Calculated properties

1. antiparallel bilayer of boron phosphide on WS2 in AbA Cb stacking, stacking notation starts at the bottom, capitals mark anions, common in-plane lattice imposed on the layers: rev-vdW-DF2 (remark: not checked against measurements; sensitive to the choice of valence shells) energy relative to AbA Ba stacking -27.86 meV per unit cell, interlayer gap Δz between the interfacial atomic planes 3.283 Å